Calculated properties

When the reaction Ti-O + H2O → Ti-OH + H-O of one molecule with one Ti-O bond in TiO2 with an amorphous structure (local geometry of one bond selected for a low transition state: length 1.92 Å, Ti–O–Ti angles involving it 105° and 114°, 5 O nearest neighbours at the attacked Ti, 3 Ti at the leaving O) is calculated with r2SCAN+rVV10 (remark: a learned potential made the glass; other bonds change too; the attacked bond doesn't fully break), the ΔE_ZPE at the TS (vs. free gas + empty glass) is 0.02 eV and the ZPE correction to the reaction energy (from the gas-phase molecule and pristine glass) is 0.10 eV.

We ran r2SCAN+rVV10 on the reaction Si-CH3 + H2 → Si-H + CH4 of one molecule with one Si-CH3 bond in hydrogenated amorphous silicon carbide (SiC:H) with 42% H (modelled as Si40C44H60) (at one 1.89 Å bond picked for a low transition state, with the attacked Si bonded to 3 C and 1 Si, and the leaving C to 3 H and 1 Si at angles of 107°, 107° and 119° to the bond) (remark: the glass is a bond-switching model; other bonds change too) and found that its ΔE_ZPE at the TS (vs. free gas + empty glass) is 0.09 eV.

When the reaction Zr-O + H2O → Zr-OH + H-O of one molecule with one Zr-O bond in ZrO2 with an amorphous structure (scissile bond of 1.96 Å chosen to give a low-energy product, attacked Zr center 6-fold coordinated by O, departing O 2-fold by Zr with a bond angle of 146°) is calculated with r2SCAN+rVV10 (remark: a learned potential made the glass; other bonds change too; the attacked bond doesn't fully break), the ΔE_ZPE at the TS (vs. free gas + empty glass) is 0.00 eV and the ZPE correction to the reaction energy (from the gas-phase molecule and pristine glass) is 0.12 eV.

When the reaction Si-N + CH3OH → Si-OCH3 + H-N of one molecule with one Si-N bond in SiN:H (amorphous, H content 20 at.%, model Si44N62H26) (for a single typical 1.76 Å bond, target Si 4-fold coordinated by N, leaving N attached to 1 H and 2 Si at 103° and 121° to the bond) is calculated with r2SCAN+rVV10 (remark: the glass is a bond-switching model; the attacked bond doesn't fully break), the ΔE_ZPE at the TS (vs. free gas + empty glass) is 0.04 eV and the ZPE correction to the reaction energy (from the gas-phase molecule and pristine glass) is 0.19 eV.

When the reaction Hf-N + H2O → Hf-OH + H-N of one molecule with one Hf-N bond in Hf2Si2O5N2 with an amorphous structure (single typical bond, r = 2.12 Å, nearest neighbors 3 O + 2 N for the attacked Hf and 1 Si + 2 Hf for the leaving N, θ = 99° and 135° to the bond at that N) is calculated with r2SCAN+rVV10 (remark: a learned potential made the glass; the attacked bond doesn't fully break), the ΔE_ZPE at the TS (vs. free gas + empty glass) is 0.00 eV.